First-principles data

crystal, space group, system, theory, remark, result
bare Co(0001) substrate, -, "ordered monolayer of the sulfonic acid C12H26O3S (R-SO3H → RSO3* + ½ H2, R = dodecyl), 1-molecule cell, 3.81 molecules/nm²", rev-vdW-DF2, -, number of tail bonds in the gauche conformation 0 per cell; average number of bonds anchoring the adsorbate to the surface 2 per molecule; mean bond length between adsorbate O and surface Co 2.00 Å
C, Fd-3m, "Mg on C's site, charge -1, spin 1/2, about C3v symmetry, nucleus: C with 4 C at 1.49 to 1.56 Å and 1 Mg at 2.55 Å, 1.49 Å from the atom with the most spin, mean of 3 alike", DD-PBE0 on HSE06 geometries, -, A_iso(¹³C) -17.3 MHz; axial component b of the carbon-13 hyperfine tensor (A∥ = a + 2b) 1.83 MHz; Voronoi atomic spin population ρ 0.004 electrons
nitrogen incorporated in place of oxygen in an amorphous In-Ga-O network (In-to-Ga ratio of 3 to 1), -, "n-type limit (E_F at the CBM), ½N2 and ½O2 reservoirs, O site with pre-defect bonds to In of 2.15, 2.16, 2.17 and 2.21 Å", HISS, "a learned potential made the glass; not checked against measurements, and a related check on crystals missed; a single hole may be bound too weakly; one site in one model", formation energy of the defect in the 0 charge state 5.26 eV
the Σ51 (1 1 10)[1-10] symmetric tilt grain boundary in bcc W, -, -, r²SCAN + Landauer transport, this method missed its lab check, RA product 0.958 fΩ m²; average electron reflection coefficient 45.8 %; Landauer conductance per unit area 0.4781 ×10¹⁵ S/m²
the Σ35 (513)[11-2] symmetric tilt grain boundary in fcc Rh, -, -, r2SCAN, not checked against measurements, interfacial work of separation 4.12 J/m^2
wurtzite AlN co-doped with Mg (16.7% of cation sites) and Hf (16.7% of cation sites), -, "(0001) epitaxial film, 0% biaxial strain, alloy modeled by one Al32Mg8Hf8N48 SQS", LDA, not checked against measurements, open-circuit longitudinal sound velocity along the c axis 7.51 km/s
"hydroxylated α-cristobalite SiO2(101) (single silanols, 4.9 OH/nm²)", -, "O atom (in CHCl2HfO2; bonded to C and Hf; one of 2 alike) of the adsorbed product of the step O-HfCl3* + HCOOH → O-HfCl2(O2CH)* + HCl (earlier: HfCl4 binds at O-H and loses Cl as HCl), surface concentration Γ = 0.61 nm⁻²", r²SCAN+rVV10, the product may have lower forms, length of the O–C bond 1.25 Å; length of the O–Hf bond 2.27 Å; z − z(top heavy atom of the adsorbate-free surface) 2.6 Å
gaseous pyridazine, -, -, r²SCAN-D4//ωB97X-D3(BJ), -, adiabatic ionization energy (AIE) 8.33 eV
gaseous GaMe2(NHtBu)⁺, -, "doublet, cation of: (tert-butylamido)dimethylgallium", ωB97X-D3(BJ), -, zero-point vibrational energy (ZPVE) 5.706 eV
wurtzite GaN doped with 41.7% Y on the cation sites, -, "unstressed, one Ga28Y20N48 SQS, uniform polarity inversion across the flat-layer hexagonal state", PBEsol, not checked against measurements, ferroelectric switching barrier 160.5 meV per formula unit; total energy change on polarization reversal with the dopant configuration frozen -8.4 meV per formula unit
interstitial O in amorphous In-Ga-Zn oxide (In:Ga:Zn = 2:1:3), -, "at a site where it rests at charge 0 as a peroxide ion, with O bonded to Zn at 2.01 Å, Zn at 2.01 Å, Zn at 2.05 Å, and O bonded to Zn at 1.92 Å, In at 2.20 Å", DD-PBE0, "a learned potential made the glass; not checked against measurements, and a related check on crystals missed; one site in one model", (0/−2) transition level below the conduction band 1.20 eV; (0/−2) transition level above the valence band 1.82 eV
amorphous InGaZnO4 with a low mass density of 5.24 g cm⁻³, -, "O atom (bonded to 2 In and 1 Ga; 3.17 Å from the defect) at interstitial H (charge -1; as a hydroxyl; nearest metals Zn at 2.5 Å, In at 2.5 Å, In at 2.6 Å, Zn at 2.6 Å and In at 3.6 Å)", LAK on r²SCAN geometries, "such values missed their lab check; a learned potential made the glass; metals trap two of the electrons, and in HSE06 such forms are almost never as stable as charge +1; includes a lasting rearrangement of the glass", ¹⁷O NMR quadrupolar coupling parameter C_Q 4.42 MHz